- NbPtAu (001) (space group Cmcm), 11.6 Å thick film: DFT (PBEsol) γ_surf 2.18 J/m2
- BiGaO3 (space group R-3): r2SCAN+D3(BJ)-ATM E_form -1.66 eV atom⁻¹
- CoNi2Ga3 (space group P4/mmm), (110) surface, 8.0 Å film: r2SCAN+rVV10 density of states within about 0.2 eV of the Fermi energy 0.548 states/eV per atom
- Nb5Ir4Zn (space group P4/mmm), neutral Ir vacancy (site 2 of 2), 40-atom cell: r2SCAN+SOC density of states within about 0.4 eV of the Fermi energy 0.802 states/eV per atom
- KAgC2 (space group P4/mmm), neutral K interstitial, 32-atom cell: r2SCAN meta-GGA theoretical largest eigenvalue gap in the neighborhood of the Fermi level 2.461 eV, theoretical energy gap between occupied and unoccupied states 0.000 eV
- Ba3SrIn4P4 (space group I4mm): r2SCAN meta-GGA polycrystalline longitudinal elastic wave velocity vl 3.568 km/s, speed of sound (shear waves, polycrystal) 2.026 km/s, elastic-constant Debye temperature TD 210.5 K
- CoNi2Cu4 (space group Immm): EAM (force field) volume per atom 11.4 A^3/atom
- ZrSnSe4 (space group Imm2), sheet, 1-layer-thick film: r2SCAN meta-GGA theoretical VBM–CBM gap 1.08 eV
- La2RhSi3 (space group P6/mmm), neutral lanthanum-on-rhodium antisite (LaRh), 24-atom simulation cell, with respect to the elemental phases: GAM (remark: doubtful: it includes the strain energy of another functional's geometry) E_f 3.78 eV
- Y2ScInO (space group P4/mmm), neutral yttrium-on-indium antisite (YIn), 30-atom host supercell: DFT (PBEsol) density of states within about 0.4 eV of the Fermi energy 0.775 states/eV per atom
- MnPt3O8, neutral vacant oxygen site (VO) (next to 3 Pt) in a sheet, 36-atom host supercell: HISS (remark: not the ground state) theoretical largest eigenvalue gap in the neighborhood of the Fermi level 3.037 eV, theoretical energy gap between occupied and unoccupied states 3.037 eV, cell spin magnetic moment 9 μ_B, maximum site-projected spin moment 2.931 μ_B
- Zr3Ge2 (space group P4/mbm), neutral Zr vacancy (6-fold site), 30-atom cell, Zr-rich: DFT (PBEsol) E_f 3.80 eV
- Sr2CrTaO6 (space group I4/m), neutral O vacancy (4-fold site), 30-atom cell: DFT (PBEsol) (remark: not the ground state) cell spin magnetic moment 9 μ_B, maximum site-projected spin moment 2.574 μ_B
- Ca2Pd6Ga (space group C2/m), copper on the palladium site (CuPd) (11-fold site), substituted fraction x = 1/24: r2SCAN meta-GGA density of states within about 0.4 eV of the Fermi energy 0.341 states/eV per atom
- Al3PSb2 (space group P3m1), neutral Al vacancy (site 3 of 6), 36-atom cell: r2SCAN+rVV10 maximum site-projected spin moment 0.376 μ_B
- Ni8CuSn2Sb (space group Cm), neutral antimony-on-copper antisite (SbCu), 48-atom host supercell: r2SCAN meta-GGA density of states within about 0.4 eV of the Fermi energy 0.697 states/eV per atom
- Mg6RhBi2 (10-10) (space group P-62m), 14.0 Å thick film: HSE03 (remark: doubtful) work function Φ 3.71 eV
- Sc2MoO6 (space group P42/mnm), (001) surface, 9.3 Å film: r2SCAN+D3(BJ)-ATM CBM depth below vacuum 2.71 eV
- SrMg5Te2Se4 (space group C2): HSE06 hybrid DFT average bond length from Te to its 6 closest atoms 2.970 Å, average bond length from Se to its 6 closest atoms 2.849 Å
- NiAu4Zn3 (110) (space group P4/mmm), 6.6 Å thick film: DFT (PBEsol) (remark: doubtful) density of states within about 0.2 eV of the Fermi energy 0.558 states/eV per atom
- Co3Si (space group P63/mmc), rhodium on the cobalt site (RhCo), substituted fraction x = 1/18: BLYP (remark: doubtful: it includes the strain energy of another functional's geometry) ΔE_sub 0.01 eV
- IrPd3 (space group I4/mmm), (100) surface, 7.8 Å film: PET-MAD-S 1.6 (machine-learned potential) γ_surf 2.00 J/m2
- In8P3As5 (space group Cm), mercury on the indium site (HgIn) (site 6 of 6), substituted fraction x = 1/16: HSE06 hybrid DFT (remark: doubtful: it includes the strain energy of another functional's geometry) ΔE_sub 1.66 eV
- Hf2CoNi6 (space group C2/m): PET-OMat-S (machine-learned potential) Hill shear modulus 81.15 GPa, modulus of elasticity (Hill average) 212.9 GPa, Poisson's ratio (Voigt–Reuss–Hill average) 0.312, polycrystalline longitudinal elastic wave velocity vl 5.145 km/s, speed of sound (shear waves, polycrystal) 2.690 km/s, elastic-constant Debye temperature TD 384.6 K